DFT results

DFT-PBEsol predicts that the (100) surface of TbRh2B2C [I4/mmm] (3.8 Å film) has a magnetic moment per atom of 1.00 Bohr magnetons per atom.
r²SCAN+SOC predicts that a S-on-P substitution (next to 2 Al and 2 In) in In4Al2N3P3 [Cm, #8] (1 out of 9) has a N(E) within ~0.4 eV of E_F of 0.070 states/eV per atom.
hybrid DFT (HSE06) gives a neutral C-site vacancy (site 1 of 2) in Ti3VC3 [Cmcm, #63] (pure-element reservoirs, 28-atom supercell) (remark: doubtful: it includes the strain energy of another functional's geometry) an E_form of 2.51 eV.
r²SCAN+D3(BJ) gives Br substituting for S (site 1 of 8) in Hf2ZrNbS8 [P3m1] (1 in 32) a cell parameter a of 3.577 Å, a c lattice constant of 23.55 Å, a mean dopant–neighbour distance over the 3 closest atoms of 2.756 Å and a per-atom volume change ΔV/V_0 of 0.311 %.
DFT (r2SCAN) gives a Cd-on-Al substitution in Ta3Al2C [P4_132, #213] (12.5% Cd-doped) a cell parameter a of 7.081 Å, a mean dopant–neighbour distance over the 12 closest atoms of 2.905 Å and a per-atom volume change ΔV/V_0 of 0.938 %.
MACE-MPA-0 (machine-learned potential) predicts that PtAu8 [I4/mmm, #139] has a mean atomic volume of 17.7 A^3/atom.
hybrid DFT (HSE06) predicts that a neutral Pt antisite on the Si site (9-fold site) in Pt2NiSi4 [R-3m, #166] (pure-element reservoirs, 28-atom supercell) (remark: doubtful: it includes the strain energy of another functional's geometry) has an E_form of 0.30 eV.
r²SCAN+rVV10 gives a neutral Tl-site vacancy (12-fold site) in Tl5Te2Br [I4/mcm, #140] (32-atom supercell) a theoretical largest energy gap near the Fermi level of 0.536 eV and a theoretical energy separation between the highest filled and lowest empty states of 0.000 eV.
vdW-DF-C09 predicts that a Bi-on-Fe substitution in LiLa2FeO6 [R-3, #148] (1 out of 4) (remark: not the ground state; doubtful: it includes the strain energy of another functional's geometry) has a substitutional energy of 3.91 eV.
DFT-PBEsol predicts that LuNi4Cd [F-43m, #216] has a mean atomic volume of 13.5 A^3/atom.
DFT-PBEsol predicts that a (110) slab of Ba8ZnGa2 [C2/m, #12] (d_slab = 11.0 Å) has a N(E) within ~0.2 eV of E_F of 1.198 states/eV per atom.
PET-OMat-S (machine-learned potential) gives FeCo3Ni8 [P-31m, #162] a K_0 of 183 GPa.
HISS predicts that a neutral Rb vacancy (next to 2 Br, 3 Cl and 1 H) in Rb4HCl2Br [P2/m] (32-atom cell) has a theoretical largest energy gap near the Fermi level of 4.475 eV, a theoretical energy separation between the highest filled and lowest empty states of 0.162 eV, a total spin moment per cell of 1 μB and a largest atomic spin magnetic moment of 0.680 μB.
PET-OMat-S (machine-learned potential) gives an Au-on-Ag substitution (site 2 of 2) in Ag2CuPTe4 [I-4, #82] (1 out of 8) a substitutional energy of 0.14 eV.
r²SCAN+D4 predicts that a Br-on-Se substitution in RbAg3Se2 [P-3m1, #164] (1 out of 12) has a total spin moment per cell of 1 μB and a largest atomic spin magnetic moment of 0.165 μB.
DFT (r2SCAN) predicts that a neutral Pd-site vacancy (4-fold site) in Ca2RhPd3Ge4 [P-4m2, #115] (40-atom supercell) has a N(E) within ~0.4 eV of E_F of 0.427 states/eV per atom.